compound, symmetry, theory, remark, hole conductivity effective mass (directional harmonic mean) [m_e]
CdMn₂Br₆, P3̄1m, r2SCAN+rVV10, doubtful, 1.017
Pb₆STe₅, P3̄m1, vdW-DF-cx, -, 0.130